gaseous PbBr2 was studied in PBE0-D3(BJ), where its Pb-L bond length (L bound through Br) equals 2.598 angstrom, its IAO atomic charge at the Pb centre equals 0.71 e and its central-atom Pb charge from Bader charge analysis equals 1.06 e.